| Crystal | Symmetry | Case | Functional | N(E) within ~0.4 eV of EF [states/eV per atom] |
|---|---|---|---|---|
| Al8C3N4 | #166 | Se atom occupying a C lattice site (4-fold site), 1 in 12 | optB86b-vdW | 0.056 |
| B2 iron monosilicide | - | - | r2SCAN | 0.456 |
| PdIn | C2/m | Pb substituting for In (next to 5 In and 6 Pd), 1 in 15 | PBEsol | 0.368 |
| Sc3AsTe | #11 | La atom occupying a Sc lattice site (12-fold site), 1 in 18 | OFR2 | 0.809 |
| Ni2AgCuIn8 | #89 | - | HSE06 | 0.363 |
| KBa3Nb4O12 | #123 | neutral Nb vacancy, 40-atom cell | HSEsol | 0.091 |
| Ta5AlSi2 | #140 | Ge atom occupying a Si lattice site, 25% Ge | vdW-DF3-opt1 | 0.303 |
| La4SnSb2 | I-42d | Ga substituting for Sn, 1 in 4 | r2SCAN+SOC | 0.850 |